Computed values

Crystal; Space group; System; Method; Remark; Result
melt-quenched amorphous InGaZnO4 (quench rate 3 K/ps); -; "Ga atom (neighbours O at 1.88, 1.90, 1.92, 2.06 and 2.19 Å; nearest metal In at 2.95 Å; 3.43 Å from the defect) at an O vacancy (charge +2; the missing O was bonded to 2 In and 2 Ga; nearest metals Ga at 2.0 Å, Ga at 2.3 Å, In at 2.5 Å, In at 2.5 Å and Ga at 3.0 Å)"; HSE06 ΔSCF on r2SCAN geometries; "not checked against measurements; a learned potential made the glass; without the cell's charged background, about 0.2 eV higher per unit of positive charge"; XPS chemical shift ΔE_b of the Ga 2p level relative to its mean in the defect-free film 0.72 eV
cristobalite-like germanium(IV) selenide; #122; vanadium at the Ge position; DD-RSH-CAM; this method missed its lab check on levels; "ZPL position for electron capture by a center of charge 0 2.25 eV; structural relaxation energy after a defect of charge 0 captures an electron 0.41 eV; average vibrational quantum for electron capture by a centre of charge 0 28 meV; S (Huang–Rhys, lower bound) for e⁻ capture at q = 0 14.7; classical electron capture barrier ΔE_b (initial charge 0) 2.09 eV; PL peak position for radiative electron capture by the 0 charge state 1.84 eV"
reaction Ru(acac)3* → Ru(acac)2* + acac* on Ru/Si-terminated CsCl-type RuSi(110); -; acac: acetylacetonate; r2SCAN+rVV10//rev-vdW-DF2; "the same calculation in rev-vdW-DF2 missed its lab check; DFT didn't follow the whole path"; "E_TS − E_IS, with the adsorbed reactant as initial state 0.36 eV; transition-state energy relative to the gas-phase reactant -1.04 eV"
diamond cubic elemental silicon; -; Ni–B complex (Ni_i–B_Si), charge -1, atom: Si with 1 B at 2.14 Å, 1 Ni at 2.37 Å and 3 Si at 2.37 to 2.43 Å, 2.1 Å from the defect; PBEsol ΔSCF on r2SCAN geometries; "such values missed their lab check; one k-point can split like atoms by about 0.3 eV; the frozen core may make Si's shifts 10 to 20% too large"; Si 2p XPS chemical shift relative to the defect-free host -0.21 eV
H2 adsorbed on bare anatase TiO2(101); -; coverage 0.86 per nm², intact; HSE06-D3//r2SCAN+rVV10; -; energy of adsorption, negative when adsorption is favorable -0.17 eV
clean Pt(111) single-crystal surface; -; ordered monolayer of the thiol C6H6S (R-SH → RS* + ½ H2, R = phenyl), 2-molecule cell, 4.28 molecules/nm²; rev-vdW-DF2; -; "average number of bonds formed with the substrate 2.5 per molecule; average distance from the adsorbate's S to the surface Pt atoms it is bonded to 2.41 Å"
Ru(acac)2(CO)2 adsorbed on Ru(0001) precovered with 12.6 Si per nm²; -; 1.59 nm² cell, acac: acetylacetonate; r2SCAN+rVV10//rev-vdW-DF2; "the same calculation in rev-vdW-DF2 missed its lab check on clean surfaces; the surface itself rearranges; an adsorbed state may be short-lived; the layer has a lower arrangement that the search missed; the search may have missed a lower arrangement of the layer; it binds differently on the clean surface"; weakening of adsorption relative to the clean surface (positive if weaker) 2.87 eV
interstitial C at the asymmetric 52.2° grain boundary (3 -4 0)/(2 -11 10) (Σ75) in fcc Rh; -; site ranked 17 of 141 from the most stable by a learned potential, 0.92 solute atoms per nm²; PBEsol + Landauer transport; the same calculation in r2SCAN missed its lab check on pure metals' clean boundaries; "Δγ_GB (specific resistance change from the clean GB) 0.007 fΩ m²; areal resistance 0.431 fΩ m²; R̄ (incident from (3 -4 0) grain) 50.2 %; R̄ (incident from (2 -11 10) grain) 49.6 %; conductance per area from the Landauer formula 1.159 ×10¹⁵ S/m²"
gaseous Mo(C4H6); -; name: (butadiene)molybdenum; ωB97M-V//ωB97X-D3(BJ); a ground state's spin is unsure; ground-state spin multiplicity (2S + 1) 3
short-circuited Ru(0001)/Hf0.5Zr0.5O2(111)/Ru(0001) capacitor with a polar Pca2_1 film; -; 6 cation planes thick, ordered alloy, hcp Ru strained to fit the film, abrupt single-domain model, polarization counted from cubic fluorite, with La in place of all the outermost cations and 1/2 O removed for each outermost cation at its top interface; r2SCAN+rVV10; not checked against measurements; "Δ[(φ_n,top + φ_n,bottom)/2] between polarization states (up − down) -0.24 eV; energy asymmetry between the polar states, E(P_up) − E(P_down) -0.19 J/m^2; top electrode (TE) bias at which neither polarisation direction is energetically favoured (first-order approximation) 0.28 V"
ZrSi (zirconium monosilicide); #63; zirconium-on-silicon-site plus silicon monovacancy pair; DFT (PBEsol); the same calculation in r2SCAN missed its lab check on diffusion in compounds; effective formation energy at 300 °C and exact stoichiometry 5.83 eV
the Σ37 (743)[-111] symmetric tilt grain boundary in CsCl-type NiAl; -; -; r2SCAN meta-GGA; "not checked against measurements; a lower structure may exist; may depend on the cell's size"; W_sep 3.20 J/m^2
amorphous In-Ga oxide (In:Ga = 1:2); -; O atom (bonded to 2 In and 1 Ga at 1.82 to 2.15 Å) (the lower in coupling of 2 such), defect-free, quenched sample 2; r2SCAN meta-GGA; "such values missed their lab check; a learned potential made the glass"; "oxygen-17 quadrupolar coupling C_Q 4.06 MHz; η_Q 0.71"
Ga2O3 in the amorphous phase; -; O atom (bonded to 3 Ga at 1.82 to 2.04 Å), non-defective cell, melt-quench realization 1; r2SCAN with semicore states; "such values missed their lab check; a learned potential made the glass"; oxygen-17 quadrupolar coupling C_Q 4.81 MHz
CaF2 (calcium difluoride); #225; Na at the Ca position (Na_Ca), lowest-energy configuration for each charge state; r2SCAN meta-GGA; "the supercell may bias an open shell's anisotropy; not checked against measurements"; "algebraically smallest eigenvalue of P_ij, the elastic dipole tensor, in the 0 charge state (positive if the crystal expands) -1.8 eV; intermediate eigenvalue of the elastic dipole tensor in charge state 0 (positive for lattice expansion) 2.9 eV; largest principal value of the elastic dipole tensor in charge state 0 (positive for lattice expansion) 3.3 eV"
an isolated pair of neutral Sb and I atoms; -; lowest electronic state found, spin-unrestricted; scalar-relativistic r2SCAN; -; "difference between the numbers of majority- and minority-spin electrons at 1.5 Å 2; difference between the numbers of majority- and minority-spin electrons at 1.6 Å 2; difference between the numbers of majority- and minority-spin electrons at 1.8 Å 2; difference between the numbers of majority- and minority-spin electrons at 2 Å 2; difference between the numbers of majority- and minority-spin electrons at 2.2 Å 2; difference between the numbers of majority- and minority-spin electrons at 2.4 Å 2"